At the PBEsol level, Cu2W in P6/mmm shows a ΔEf of 0.35 eV atom⁻¹. According to PBEsol, Zr3SrBa2O9 in P3m1 has a ΔEf of -3.36 eV atom⁻¹. At the r2SCAN+SOC level, Bi2Au2RbCs3 in Pm shows a ΔEf of -0.52 eV atom⁻¹. According to PET-OMAD-S (machine-learned potential), CuAg3In in Cm has a ΔEf of 0.01 eV atom⁻¹. According to PBEsol, RuMo2TiN2 in Imm2 has a ΔEf of -0.58 eV atom⁻¹. According to SevenNet-0 (machine-learned potential), Pd4Nb3Ta in I4/mmm has a ΔEf of -0.25 eV atom⁻¹. According to r2SCAN, HfNi4 in I4/m has a ΔEf of -0.26 eV atom⁻¹. According to TPSS, TaAl2W3 in P4/mmm has a ΔEf of 0.09 eV atom⁻¹. At the r2SCAN level, Cs2Ge2O3 in R-3m shows a ΔEf of -1.50 eV atom⁻¹. At the PET-OMat-S (machine-learned potential) level, Ni2SrSi in Pmmn shows a ΔEf of -0.49 eV atom⁻¹. At the r2SCAN level, In2GaSb3 in P3m1 shows a ΔEf of -0.21 eV atom⁻¹. At the PBEsol+D3(BJ) level, Zn2Mg2STe2Se in Pm shows a ΔEf of -0.68 eV atom⁻¹. At the r2SCAN level, Ga5N2As3 in I-4m2 shows a ΔEf of -0.27 eV atom⁻¹. At the PET-OMAD-S (machine-learned potential) level, TlCu2Mg3 in P4/mmm shows a ΔEf of -0.05 eV atom⁻¹. According to HSE06, HfSc3Ga4Sb4 in I4mm has a ΔEf of -0.55 eV atom⁻¹. According to r2SCAN+SOC, CaLaPdZn2 in Imm2 has a ΔEf of -0.50 eV atom⁻¹.